Compound  Symmetry  Case  Method  Remark  Result
tetragonal rutile SnO$_{2}$  -  $\mathrm{Mn_{Sn}}$ defect, sublattice concentration 1/8  DFT (PBEsol)  -  total magnetization of the cell 3 Bohr magnetons; highest spin magnetic moment among all atomic sites 2.557 Bohr magnetons
melilite-type Sr$_{2}$CoGe$_{2}$O$_{7}$  -  $\mathrm{Co_{Sr}}^{×}$ defect, 48-site supercell  DFT (PBEsol)  -  total magnetization of the cell 15 Bohr magnetons; highest spin magnetic moment among all atomic sites 2.454 Bohr magnetons
SrAlVO$_{5}$  #15  $\mathrm{Va_{Sr}}^{×}$ defect, 32-site supercell  DFT (r2SCAN)  -  total magnetization of the cell 2 Bohr magnetons; highest spin magnetic moment among all atomic sites 0.745 Bohr magnetons
CsH$_{6}$AsC$_{2}$Se$_{2}$  #15  $\mathrm{v_{Cs}}^{×}$ defect, 48-site supercell  DFT (r2SCAN)  -  total magnetization of the cell 1 Bohr magnetons; highest spin magnetic moment among all atomic sites 0.104 Bohr magnetons
Ba$_{2}$BiTaO$_{6}$  #12  $\mathrm{Ni_{Bi}}$ defect, sublattice concentration 1/4  optPBE-vdW  doubtful: the moment doesn't fit the electron count, so bands are partly filled on this k-mesh  total magnetization of the cell 1.889 Bohr magnetons; highest spin magnetic moment among all atomic sites 1.564 Bohr magnetons
Sr$_{3}$Ca$_{15}$Bi$_{2}$Te$_{16}$  #1  long dopant–dopant distance  DFT (PBEsol)  doubtful  total magnetization of the cell 0.195 Bohr magnetons; highest spin magnetic moment among all atomic sites 0.229 Bohr magnetons; E$_{int}$ of the pair (< 0 for attraction) -0.006 eV
Cu2FeSiSe4  Fmm2  Al substituting for Si, 1 in 4  hybrid DFT (HSE06)  doubtful  total magnetization of the cell 0.000 Bohr magnetons; highest spin magnetic moment among all atomic sites 3.449 Bohr magnetons
YGe$_{2}$TaO$_{8}$  #119  $\mathrm{Zr_{Y}}$ defect, sublattice concentration 1/4  LAK  -  total magnetization of the cell 1 Bohr magnetons; highest spin magnetic moment among all atomic sites 0.201 Bohr magnetons
low quartz (SiO$_{2}$)  -  $\mathrm{Au_{Si}}$ defect, x_Au = 16.7%  DFT-LDA  -  total magnetization of the cell 1 Bohr magnetons; highest spin magnetic moment among all atomic sites 0.192 Bohr magnetons
β-Li$_{3}$TaO$_{4}$  -  $\mathrm{Re_{Ta}}$ defect, sublattice concentration 1/4  r2SCAN+D3(BJ)-ATM  -  total magnetization of the cell 2 Bohr magnetons
Cu$_{2}$MnGaSe$_{4}$  #121  $\mathrm{v_{Mn}}^{×}$ defect, 32-site supercell  hybrid DFT (HSE06)  -  total magnetization of the cell 9 Bohr magnetons; highest spin magnetic moment among all atomic sites 4.317 Bohr magnetons
Ba$_{2}$LaTaO$_{6}$  #148  $\mathrm{Ce_{Ba}}$ defect, x_Ce = 12.5%  DFT (PBEsol)  doubtful: the moment doesn't fit the electron count, so bands are partly filled on this k-mesh  total magnetization of the cell 1.896 Bohr magnetons; highest spin magnetic moment among all atomic sites 1.072 Bohr magnetons
GeAl$_{2}$O$_{4}$  #40  $\mathrm{v_{Ge}}^{×}$ defect, 42-site supercell  DFT (r2SCAN)  -  total magnetization of the cell 0.000 Bohr magnetons; highest spin magnetic moment among all atomic sites 0.176 Bohr magnetons
Y$_{3}$Ag$_{4}$InS$_{8}$  #12  $\mathrm{Hg_{Ag}}$ defect (site 1 of 3), sublattice concentration 1/8  DFT (PBEsol)  doubtful  total magnetization of the cell 0.351 Bohr magnetons; highest spin magnetic moment among all atomic sites 0.045 Bohr magnetons
C-type Gd$_{2}$O$_{3}$  -  $\mathrm{Hf_{Gd}}$ defect (site 1 of 2), sublattice concentration 1/16  DFT (r2SCAN)  doubtful  total magnetization of the cell 105 Bohr magnetons; highest spin magnetic moment among all atomic sites 6.923 Bohr magnetons
ZnInNO  #29  $\mathrm{v_{In}}^{×}$ defect, 32-site supercell  EV93  -  total magnetization of the cell 3.001 Bohr magnetons; highest spin magnetic moment among all atomic sites 0.552 Bohr magnetons
CaH$_{2}$O$_{2}$  #164  $\mathrm{v_{H}}^{×}$ defect, 45-site supercell  DFT (r2SCAN)  -  total magnetization of the cell 1 Bohr magnetons; highest spin magnetic moment among all atomic sites 0.887 Bohr magnetons
Al$_{5}$P$_{2}$Sb$_{3}$  #160  $\mathrm{v_{Sb}}^{×}$ defect (site 1 of 3), 70-site supercell  DFT-LDA  doubtful: the moment doesn't fit the electron count, so bands are partly filled on this k-mesh  total magnetization of the cell 0.716 Bohr magnetons; highest spin magnetic moment among all atomic sites 0.032 Bohr magnetons
Pb$_{3}$O$_{4}$  #55  $\mathrm{Ir_{Pb}}$ defect (site 1 of 2), sublattice concentration 1/12  DFT-LDA  -  total magnetization of the cell 1 Bohr magnetons; highest spin magnetic moment among all atomic sites 0.537 Bohr magnetons
Al$_{2}$V$_{2}$O$_{7}$  #15  $\mathrm{Va_{O}}^{×}$ defect (site 3 of 4), 44-site supercell  DFT (r2SCAN)  -  total magnetization of the cell 10 Bohr magnetons; highest spin magnetic moment among all atomic sites 1.532 Bohr magnetons
CaMg$_{2}$MnSe$_{4}$  #69  $\mathrm{As_{Se}}$ defect (next to 1 Ca, 4 Mg and 1 Mn), sublattice concentration 1/16  SCAN+rVV10  -  total magnetization of the cell 1 Bohr magnetons; highest spin magnetic moment among all atomic sites 4.404 Bohr magnetons
In$_{3}$Ga$_{5}$P$_{7}$As  #25  $\mathrm{v_{In}}^{×}$ defect (site 1 of 3), 32-site supercell  OFR2  doubtful: the moment doesn't fit the electron count, so bands are partly filled on this k-mesh  total magnetization of the cell 1.409 Bohr magnetons; highest spin magnetic moment among all atomic sites 0.129 Bohr magnetons
SeS  #19  $\mathrm{Br_{S}}$ defect (site 2 of 2), sublattice concentration 1/16  DFT-LDA  -  total magnetization of the cell 1 Bohr magnetons; highest spin magnetic moment among all atomic sites 0.561 Bohr magnetons
MnCu2TeO6  R3  neutral Cu vacancy (3-fold site), 40-atom cell  DFT (PBEsol)  doubtful  total magnetization of the cell 5 Bohr magnetons; highest spin magnetic moment among all atomic sites 2.353 Bohr magnetons
CdZnSeTe  #24  $\mathrm{Bi_{Se}}$ defect (site 2 of 2), sublattice concentration 1/8  hybrid DFT (HSE06)  doubtful  total magnetization of the cell 0.000 Bohr magnetons; highest spin magnetic moment among all atomic sites 0.000 Bohr magnetons
BaCaMnTe$_{3}$  #63  $\mathrm{Bi_{Te}}$ defect (6-fold site), sublattice concentration 1/18  WC  not the ground state  total magnetization of the cell 29 Bohr magnetons; highest spin magnetic moment among all atomic sites 4.333 Bohr magnetons
BaBiBO4  P-1  neutral B vacancy, 28-atom cell  DFT (PBEsol)  -  total magnetization of the cell 1 Bohr magnetons; highest spin magnetic moment among all atomic sites 0.486 Bohr magnetons
Cd6STe5  P3m1  neutral Cd vacancy (site 4 of 6), 36-atom cell  WC  doubtful  total magnetization of the cell 0.248 Bohr magnetons; highest spin magnetic moment among all atomic sites 0.052 Bohr magnetons
Pb$_{4}$Sn$_{2}$S$_{3}$Te$_{3}$  #156  $\mathrm{Ga_{Sn}}$ defect (next to 3 S and 3 Te), sublattice concentration 1/6  DFT (PBEsol)  doubtful: the moment doesn't fit the electron count, so bands are partly filled on this k-mesh  total magnetization of the cell 0.656 Bohr magnetons; highest spin magnetic moment among all atomic sites 0.045 Bohr magnetons
Al2CO  I-42d  F substituting for O, 1 in 8  DFT (r2SCAN)  doubtful  total magnetization of the cell 0.186 Bohr magnetons; highest spin magnetic moment among all atomic sites 0.004 Bohr magnetons
LiNb$_{3}$O$_{8}$  #8  $\mathrm{Pb_{Li}}$ defect, sublattice concentration 1/4  r2SCAN+rVV10  doubtful: the moment doesn't fit the electron count, so bands are partly filled on this k-mesh  total magnetization of the cell 0.695 Bohr magnetons; highest spin magnetic moment among all atomic sites 0.109 Bohr magnetons
EuHBr  #129  $\mathrm{Na_{Eu}}$ defect, x_Na = 12.5%  DFT (PBEsol)  -  total magnetization of the cell 48 Bohr magnetons; highest spin magnetic moment among all atomic sites 6.654 Bohr magnetons